Calculated properties

Task: estimate the rev-vdW-DF2 result for the reaction CHCHCCHC* → CHCCHC* + CH* on Ir(100) (remark: not checked against measurements).
Answer: reaction energy (each species adsorbed separately) -0.40 eV

Q: What does r²SCAN+rVV10//rev-vdW-DF2 give for the reaction H2O* → OH* + H* on Rh(111) precovered with 1.9 (Cp) per nm² (1.57 nm² cell) (remark: not checked against measurements; the slab's lower magnetic state isn't used)?
A: The reaction energy (each species adsorbed separately) is -0.27 eV.

Task: estimate the optB88-vdW//rev-vdW-DF2 result for the reaction ZrCpCl3* + AlCl3* → ZrCpCl2* + AlCl4* on Al-terminated D023-ZrAl3(110) (remark: this method puts whole depositions too far uphill).
Answer: reaction energy (each species adsorbed separately) -0.04 eV